Calculations on the (110) surface of MgTi2Nb (P4/mmm) (7.0 Å film) with hybrid DFT (HSE06) yield an electron work function of 4.2 eV. With DFT (r2SCAN), we obtain for AgHg2TlS4 (I-42m) a cell length a of 5.933 angstrom and a c lattice constant of 11.76 angstrom. With hybrid DFT (HSE06), we obtain for SnGe₂SiSe₈ (P2, #3) a calculated band gap of 2.7 eV. Calculations on a Ga atom occupying an Ir lattice site in L10 VIr (doped with 25% gallium) with BEEF-vdW yield a N(E) within ~0.4 eV of EF of 0.956 states/eV per atom.